Simulation summary

Crystal	Symmetry	System	Theory	Result
PbCdSn₂Te₄	P2/m, monoclinic	Sb_Pb, 1 in 4	r²SCAN	calculated E_gap (HOMO-LUMO) 0.000 eV
Sc10Ga3Sb3	P-62m	neutral Sb vacancy, 32-atom cell, from the pure elements	PET-OMat-S (machine-learned potential)	ΔEf 3.48 eV
Ti₈C₂N	C2/m, monoclinic	-	GGA-PBEsol	ΔHf -0.70 eV per atom
Rb₄OBr₂	I4/mmm, tetragonal	(0 0 1)-oriented surface, 8.5 Å film	r²SCAN	calculated band gap 1.34 eV
AgCu5	P4/mmm	neutral Cu-on-Ag antisite, 54-atom cell	r²SCAN	density of states within about 0.4 eV of the Fermi energy 0.282 states/eV per atom
Ti₃PtSi₄	Pm, monoclinic	-	vdW-DF2	density of states within about 0.4 eV of the Fermi energy 0.618 states/eV per atom
ZrTiO4	-	(110) film, about 7 Å thick ({100} on the underlying tetragonal axes)	HSE	calculated minimum vertical band gap 4.301 eV
Fe₄Co₃Ni	Pmmm, orthorhombic	-	MEAM (force field)	volume 11.6 Å³ per atom
TiAu₂Cu	P4/mmm, tetragonal	Hg_Au, 1 in 16	HSE	substitution energy E_sub 0.48 eV
Cs₂Tl₃Cl₅	C2/m, monoclinic	(0 1 0)-oriented surface, 9.1 Å film	optB88-vdW	ionization potential 5.18 eV
Sr3Rh8B6	Fmmm	neutral Rh vacancy (site 3 of 3), 34-atom cell, from the pure elements	PET-OMat-S (machine-learned potential)	ΔEf 2.73 eV
ordered Mg₀.₅Zn₀.₅O	Cm, monoclinic	V_Mg⁰ (site 1 of 3), 36-atom cell	r²SCAN	total spin magnetic moment of the cell 2 μ_B; maximum site-projected spin moment 0.308 μ_B